DFT results

| crystal | method | remark | bond dissociation energy at 0 K [eV] |
|---|---|---|---|
| dissociation of gaseous InCl$_2$(NH$_2$) into InCl$_2$ and NH$_2$ | PBE0-D3(BJ)//ωB97X-D3(BJ) | not checked against measurements | 2.78 |
| Mo(NH$_3$) → Mo + NH$_3$ (gas phase) | PBE0-D3(BJ)//ωB97X-D3(BJ) | not checked against measurements; a ground state's spin is unsure | 0.24 |